Computed values

MGGAC run on TaNbZn4Tl2 (P4/mmm), 1 + 1 superlattice finished: refractive index at 193 nm = 1.313, extinction coefficient at 193 nm = 3.221